{"compound": "KAuBr3", "space_group": "C2/m", "system": "(100) surface, 5.4 Å film", "method": "r2SCAN meta-GGA", "electron affinity χ [eV]": 4.86}
{"compound": "MoCoNi2", "space_group": "I4/mmm", "system": "neutral Co-on-Ni antisite, 36-atom cell, from the pure elements", "method": "r2SCAN meta-GGA", "defect formation enthalpy ΔH_f [eV]": 0.46}